DFT results

compound & symmetry & system & functional & remark & binding energy (positive for attraction) [eV] \\
\hline
copper & #225 & Zn-Cl pair (Zn on Cu's site and Cl on Cu's site), 108-site supercell, pair separation 2.87 Å, lattice-site separation 2.53 Å, 4 common host neighbors & RPBE on rescaled r2SCAN geometries & the same calculation in r2SCAN missed its lab check on indium's pairs in Cu and Ag & 0.021 \\
molybdenum & #229 & Ru-C pair (Ru on Mo's site and interstitial C), 108-site cell, 1.92 Å separation, no common host neighbours, C with 5 Mo neighbours & r²SCAN & not checked against measurements & 0.482 \\